Computed values

Within PBEsol on HSE06 geometries, N replacing O adjacent to Y replacing Ge in alpha-quartz GeO2 (charge 0, spin 1, about C1 symmetry, nucleus: Y with 5 O at 2.04 to 2.84 Å and 1 N at 2.56 Å, part of the defect, 2.56 Å from the atom with the most spin) is found to have a net spin on the atom (in its Voronoi cell) of -0.005 electrons.

Within r²SCAN, a Ga atom (with a share of the trapped electrons; neighbours O at 1.85, 1.90 and 1.90 Å; nearest metal Ga at 2.43 Å; 1.11 Å from the defect) at an O vacancy (charge 0; the missing O was bonded to 1 In and 2 Ga; nearest metals Ga at 1.1 Å, Ga at 1.7 Å, In at 2.6 Å, In at 3.0 Å and Zn at 3.3 Å) in a-In–Ga–Zn–O with cation ratio In:Ga:Zn = 2:1:1 (remark: not checked against measurements; a learned potential made the glass; with the core hole its sign may differ) is found to have an initial-state Ga 1s binding-energy shift (relative to its element's mean in the defect-free film) of -0.05 eV and an initial-state Ga 1s binding-energy shift (relative to the same atom without the defect) of 0.25 eV.